Computed values

Compound & Symmetry & System & Theory & Thermopower at 300 K for a doping level of 1e+18 cm⁻³ [μV K⁻¹] & Thermopower at 300 K for a doping level of 1e+19 cm⁻³ [μV K⁻¹] & Thermopower at 300 K for a doping level of 1e+20 cm⁻³ [μV K⁻¹] & Thermopower at 300 K for a doping level of 1e+21 cm⁻³ [μV K⁻¹] \\
\hline
double perovskite La2MgGeO6 & - & mobile electrons & r2SCAN + SOC & -627 & -430 & -239 & -80 \\
CsSnF3 & Pnma & mobile electrons & r2SCAN + SOC & -622 & -424 & -232 & -82 \\